Computed values

| formula | functional | result |
|---|---|---|
| InP with 1×10¹³ cm⁻³ Cd at +0.45% strain | VASP (r²SCAN) | binding energy 43.9 meV; root-mean-square radius 2.37 nm; carrier freezeout temperature (T_fo) 50.5 K |
| GaP containing 7×10¹³ Mg atoms/cm³ and strained by +0.42% | VASP (PBEsol) | binding energy 44.6 meV; carrier freezeout temperature (T_fo) 60.7 K |